Within DFT-PBEsol, SnMgNa2Cl6 (space group R3) is found to have a mass density of 2.691 g/cm^3, an average distance from each atom to its closest neighbor of 2.585 Å, a unit-cell edge length a of 6.856 Å, a cell length c of 18.26 Å and a Mg-site bond length averaged over the 6 nearest neighbours of 2.519 Å.
Within DFT-r2SCAN, Al2NiSe4 (space group C2/m) (remark: not the ground state; doubtful) is found to have a mass density of 5.321 g/cm^3, an average distance from each atom to its closest neighbor of 2.482 Å, a unit-cell edge length a of 13.06 Å, a b-axis length of 3.714 Å, a cell length c of 6.247 Å and a cell angle beta (conventional cell) of 118.0 deg.
SnC9Si2 (space group P-4m2) was studied in DFT-r2SCAN, where its mass density equals 4.521 g/cm^3, its average distance from each atom to its closest neighbor equals 1.731 Å, its unit-cell edge length a equals 2.852 Å, its cell length c equals 12.78 Å and its C-site bond length averaged over the 4 nearest neighbours equals 1.748 Å.
Within DFT-r2SCAN, Ni2ZrBaSb2 (space group R3m) is found to have a mass density of 6.886 g/cm^3, an average distance from each atom to its closest neighbor of 2.642 Å, a unit-cell edge length a of 4.386 Å, a cell length c of 25.59 Å and a Ba-site bond length averaged over the 10 nearest neighbours of 3.422 Å.
Within DFT-r2SCAN, PdCaP (space group Pmc21) is found to have a mass density of 4.959 g/cm^3, an average distance from each atom to its closest neighbor of 2.546 Å, a unit-cell edge length a of 4.287 Å, a b-axis length of 8.370 Å, a cell length c of 6.625 Å and a Pd-site bond length averaged over the 3 nearest neighbours of 2.377 Å.
H6MnO3F3 (space group R3m) was studied in DFT-PBEsol (remark: doubtful), where its mass density equals 2.141 g/cm^3, its unit-cell edge length a equals 6.833 Å and its cell length c equals 9.551 Å. Measurements on H6MnO3F3 (NiSnCl6(H2O)6 (I6_1) type, R-3) find a density of 2.114 g/cm³ (powder, X-ray density).
In4AlSb4As (space group I-4m2) was studied in DFT-r2SCAN, where its mass density equals 5.335 g/cm^3, its average distance from each atom to its closest neighbor equals 2.743 Å, its unit-cell edge length a equals 4.522 Å, its cell length c equals 31.90 Å and its Sb-site bond length averaged over the 4 nearest neighbours equals 2.788 Å.
V5S6 (space group P-31c) was studied in DFT-PBEsol, where its mass density equals 4.891 g/cm^3, its average distance from each atom to its closest neighbor equals 2.330 Å, its unit-cell edge length a equals 5.419 Å, its cell length c equals 11.94 Å and its V-site bond length averaged over the 6 nearest neighbours equals 2.355 Å.
ZrTiNi2Si2 (space group P-4m2) was studied in DFT-HSE06, where its mass density equals 5.750 g/cm^3, its average distance from each atom to its closest neighbor equals 2.434 Å, its unit-cell edge length a equals 3.997 Å, its cell length c equals 5.652 Å and its Ni-site bond length averaged over the 8 nearest neighbours equals 2.448 Å.
Pt4CoRhCu8 (space group P2/m) was studied in DFT-PBEsol, where its mass density equals 13.48 g/cm^3, its average distance from each atom to its closest neighbor equals 2.554 Å, its unit-cell edge length a equals 4.572 Å, its b-axis length equals 2.660 Å, its cell length c equals 14.78 Å and its cell angle beta (conventional cell) equals 96.28 deg.
Within DFT-r2SCAN, Fe2Pb3O4Cl2 (space group I4/mmm) is found to have a mass density of 7.792 g/cm^3, an average distance from each atom to its closest neighbor of 2.370 Å, a unit-cell edge length a of 4.031 Å, a cell length c of 22.77 Å and a Pb-site bond distance averaged over the first neighbor shell of 2.642 Å.
BeCaO2 (space group I-42d) was studied in DFT-PBEsol, where its mass density equals 3.346 g/cm^3, its average distance from each atom to its closest neighbor equals 1.827 Å, its unit-cell edge length a equals 5.020 Å, its cell length c equals 6.387 Å and its Ca-site bond length averaged over the 4 nearest neighbours equals 2.298 Å.